| Crystal | Space group | Case | Functional | Remark | Result |
|---|---|---|---|---|---|
| Ag4Sn | C2/m | - | rSCAN | doubtful | density of electronic states g(E) within roughly 0.2 eV on either side of the Fermi level 0.248 states/eV per atom |
| ordered RbTa₀.₅Nb₀.₅O₃ | Imm2 | +3.38% shear strain between [010] and [100] | TASK | doubtful | harmonic mean of the directional hole effective masses 1.696 m_0 |
| MgHfN2 | P3m1 | -1% biaxial strain in the (11-20) plane | r²SCAN | - | energy difference ΔE with respect to the unstrained lattice 3.044 meV atom⁻¹; ⟨σ∥⟩ (tension positive) -3.995 GPa |
| MgCd₂Zn₄Te₇ | R3m | +1.5% biaxial strain in the (0001) plane | r²SCAN | - | electron effective mass m* 0.11 m_0 |
| MnAu | P4/mmm | on the lattice of MnPd | GGA-PBEsol | - | net magnetization 0.0 μB/atom |
| TiMoGe₄ | F222 | - | r²SCAN | - | average volume per atom 16 Å³/atom |
| SrNi₃B | Imma | - | GGA-PBEsol | - | Debye temperature from elastic wave velocities 390.3 K |
| CS₂ | Pa3̄ | - | HSE | - | calculated band gap 4.1 eV |
| HfAgZn₂ | Fm3̄m | - | PET-OMat-S (machine-learned potential) | - | average volume per atom 17 Å³/atom |
| Mg₃WNi₁₂ | P4/mmm | - | EAM (force field) | doubtful: it relaxed to a cell whose proportions differ from the given one's by over 8%; without LO-TO splitting | ω_max(Γ) 404 cm^-1 |
| ordered AlP₀.₄As₀.₂Sb₀.₄ | Imm2 | - | r²SCAN | - | average volume per atom 24 Å³/atom |
| CuIn₂S₄ | P6₃mc | - | PBEsol+D3(BJ) | - | net magnetization 0.0 μB/atom |